DFT results

With GGA-PBEsol, we obtain for Fe3PtNi12 (space group P4/mmm) (remark: without LO-TO splitting) a highest Γ-point phonon frequency of 291 cm⁻¹.
With HSEsol, we obtain for monoclinic MoNb (space group C2/m) (remark: without LO-TO splitting) a highest Γ-point phonon frequency of 261 cm⁻¹.
With GGA-PBEsol, we obtain for a sheet of PuBr3 (remark: without LO-TO splitting) a highest Γ-point phonon frequency of 169 cm⁻¹.
With PET-MAD-S 1.6 (machine-learned potential), we obtain for monoclinic HfAu₂Ba₂S₅ (space group C2/m) (remark: without LO-TO splitting) a highest Γ-point phonon frequency of 332 cm⁻¹.
Calculations on tetragonal Pd₅Co₃ (space group P4/mmm) with PET-OMat-S (machine-learned potential) (remark: without LO-TO splitting) yield a highest Γ-point phonon frequency of 230 cm⁻¹.
With LDA, we obtain for tetragonal Bi₂LuY (space group P4/mmm) (on the lattice of YUBi2) (remark: without LO-TO splitting) a highest Γ-point phonon frequency of 157 cm⁻¹.
Calculations on tetragonal Ga₄Pb₄GeS₁₂ (space group P4̄2₁c) (+3.6% biaxial strain in the (001) plane, other dimensions held) with r²SCAN (remark: without LO-TO splitting) yield a highest Γ-point phonon frequency of 380 cm⁻¹.
With MACE-MPA-0 (machine-learned potential), we obtain for hexagonal Ir₃TiSiGe (space group P6̄m2) (remark: without LO-TO splitting) a highest Γ-point phonon frequency of 266 cm⁻¹.
Calculations on monoclinic CCl₃F₃Si (space group C2/m) (at 3 GPa) with HSE06+D3 (remark: without LO-TO splitting) yield a highest Γ-point phonon frequency of 1238 cm⁻¹.
Calculations on hexagonal SrKSb (space group P6₃/mmc) with GGA-PBEsol (remark: without LO-TO splitting) yield a highest Γ-point phonon frequency of 146 cm⁻¹.
Calculations on trigonal BeNa₂GeSb₂ (space group P3m1) with GGA-PBEsol (remark: without LO-TO splitting) yield a highest Γ-point phonon frequency of 565 cm⁻¹.
With PET-OMat-S (machine-learned potential), we obtain for Ta3Pd (space group Cmcm) (remark: without LO-TO splitting) a highest Γ-point phonon frequency of 178 cm⁻¹.